When tetragonal CoNi<sub>4</sub>Ru<sub>3</sub> (P4/mmm, #123) is calculated with LDA, the D(E) averaged from about 0.2 eV below to about 0.2 eV above E<sub>F</sub> is 1.521 states/eV per atom, the spin polarisation in the vicinity of the Fermi level is -22.33 % and the highest spin magnetic moment among all atomic sites is 1.662 Bohr magnetons.
We ran OFR2 on trigonal Au<sub>2</sub>CaSn<sub>2</sub>Sr (P-3m1, #164) and found that its D(E) averaged from about 0.2 eV below to about 0.2 eV above E<sub>F</sub> is 0.329 states/eV per atom.
When rhombohedral C<sub>5</sub>Si<sub>4</sub>V (R3m, #160) is calculated with MACE-MPA-0 (machine-learned potential) (remark: without LO-TO splitting), the highest phonon wavenumber at q = 0 (without LO–TO splitting) is 839 cm-1.
We ran PBEsol on tetragonal Co<sub>2</sub>InNi<sub>2</sub>U (P-4m2, #115) and found that its cell volume per atom is 13.6 A^3/atom.
When cubic Ba<sub>2</sub>MgO<sub>6</sub>Se (Fm-3m, #225) is calculated with r²SCAN, the average electron effective mass is 0.33 mₑ.
When tetragonal AlAu<sub>6</sub>Pd (P4/mmm, #123) is calculated with MACE-MPA-0 (machine-learned potential), the G<sub>VRH</sub> is 20.06 GPa, the aggregate Young's modulus Y (VRH) is 57.32 GPa, the C11 is 149.5 GPa, the C12 is 126.6 GPa, the C13 is 125.2 GPa and the C33 is 155.2 GPa.
We ran rMS-RPBEl on In5GaSb6 (C222) and found that its cell volume per atom is 34.7 A^3/atom.
When scheelite-type lanthanum arsenate is calculated with PBEsol, the average electron effective mass is 0.58 mₑ.